First-principles data

RPBE ΔSCF on r²SCAN+rVV10 geometries gives a surface Ru atom (bonded to 9 Ru, and to C of the adsorbate; 1.1 Å below the adsorbate-free surface's top heavy atom) beside intact adsorbed CF on Ru(0001), with a quarter layer of O in hcp hollows (2×2) (coverage 0.99 per nm²) (remark: its lab check passed, but had no case like this; at best metastable, as a reacted form is lower) a Ru 3d5/2 BE (vs. EF, one-point calibration to experiment) of 279.61 eV and a binding energy offset of the ruthenium 3d5/2 photoemission peak from the substrate's own peak of -0.39 eV.